DFT results

BaZrO₃ in the perovskite structure with 1 H_i and 1 Zr-site Ga per 8 f.u. (lowest arrangement found, stress-free, space group Pm) was studied in r2SCAN+rVV10 (remark: not checked against measurements; its symmetry isn't settled), where its mean bond length of Ba equals 2.947 Å, its shortest bond of Ba equals 2.807 Å, its effective coordination number of Ba equals 11.8, its largest displacement of Ba from its ideal site equals 0.10 Å, its mean bond length of Zr equals 2.095 Å and its shortest bond of Zr equals 2.012 Å.
Within r2SCAN+rVV10, perovskite BaTiO₃:Sr,Hf (4 Sr_Ba + 4 Hf_Ti per 8 f.u.) (one quasi-random cell, stress-free, space group P1) (remark: not checked against measurements) is found to have a mean bond length of Ba of 2.859 Å, a shortest bond of Ba of 2.670 Å, an effective coordination number of Ba of 11.4, a largest displacement of Ba from its ideal site of 0.06 Å, a mean bond length of Sr of 2.789 Å and a shortest bond of Sr of 2.615 Å.